First-principles data

Within PET-OMAD-S (machine-learned potential), AlPd5Zn4 in P4/mmm, No. 123 (remark: without LO-TO splitting) is found to have a top zone-centre optical mode of 297 cm⁻¹.

AgF6Na2Tl in R3, No. 146 was studied in HSE, where its theoretical electronic band gap equals 2.97 eV.

Within vdW-DF2, Al2PbS4 in I422, No. 97 is found to have a formation energy from the elements of -1.21 eV per atom.

Within SevenNet-0 (machine-learned potential), AlCoMnRh in F-43m, No. 216 is found to have a B0 of 205 GPa.

Within GGA-PBEsol, Ba2BiLi2Sb in P-6m2, No. 187 (+4.5% shear strain between [0001] and [11-20]) (remark: doubtful) is found to have an average electron effective mass of 0.32 m_e.

TiNi2Al in P4/mmm was studied in LDA (remark: without LO-TO splitting), where its top zone-centre optical mode equals 369 cm⁻¹.

Within OFR2, CeInPt4 in F-43m, No. 216 (+2% biaxial strain in the (001) plane, other dimensions held) (remark: doubtful: the average over energy may be far from the value at the Fermi level itself, and can even change the other way) is found to have a density of electronic states g(E) within roughly 0.2 eV on either side of the Fermi level of 0.988 states/eV per atom.

Within GGA-PBEsol, B2Fe3Tl2 in Cmmm, No. 65 is found to have a ρ_calc of 11.19 g/cm^3, a mean nearest-neighbor separation of 2.290 Å, a unit cell dimension a of 2.941 Å, a b lattice parameter of 20.86 Å, a c of 2.894 Å and an average of the 14 shortest interatomic distances from the Tl site of 2.984 Å.